A Ga atom (with a share of the trapped electrons; neighbours O at 1.85, 1.85 and 1.87 Å; nearest metal In at 2.57 Å; 2.69 Å from the defect) at interstitial H (charge -1; as a hydroxyl; nearest metals Zn at 2.4 Å, Zn at 2.6 Å, Ga at 2.7 Å, In at 2.8 Å and In at 2.8 Å) in amorphous multicomponent oxide with In, Ga and Zn cations in a mole ratio of 4:2:3 was studied in r2SCAN meta-GGA (remark: not checked against measurements; a learned potential made the glass; metals trap two of the electrons, and in HSE06 such forms are almost never as stable as charge +1; without the cell's charged background, about 0.2 eV higher per unit of positive charge; with the core hole its sign may differ), where its initial-state Ga 1s binding-energy shift (relative to its element's mean in the defect-free film) equals -0.07 eV and its initial-state Ga 1s binding-energy shift (relative to the same atom without the defect) equals -0.29 eV.

Within r2SCAN+rVV10, a C atom (in C6H18HfN3; bonded to 3 H and N; one of 6 alike) of the adsorbed product of the step O-H* + Hf(NMe2)4 → O-Hf(NMe2)3* + HNMe2 on hydroxylated hexagonal La2O3(0001), with 10.0 OH per nm² (coverage 0.83 per nm²) (remark: one of several forms of this termination; the surface is metastable, as it has a lower form; the product may have lower forms) is found to have a shortest bond length C-H of 1.09 Å, a longest bond length C-H of 1.11 Å, a bond length C-N of 1.45 Å and a height above the adsorbate-free surface's top heavy atom of 2.2 Å.